Simulation summary

When Lu2CoGa8 in P4/mmm is calculated with BLYP, the DOS near E_F (about ±0.4 eV) is 0.386 states/eV per atom.

We ran DFT (PBE) on PdSn4 in Ccce and found that its DOS near E_F (about ±0.4 eV) is 0.462 states/eV per atom.

When the neutral gallium self-interstitial (Ga_i) in Ga2CO in P3m1 (supercell of 36 atoms) is calculated with DFT (PBE), the DOS near E_F (about ±0.4 eV) is 0.066 states/eV per atom.

We ran DFT (r2SCAN) on a gallium dopant on an aluminum site (Ga_Al) (next to 8 Al and 4 Cu) in CuAl3 in C2/m (5.56% Ga-doped) and found that its DOS near E_F (about ±0.4 eV) is 0.324 states/eV per atom.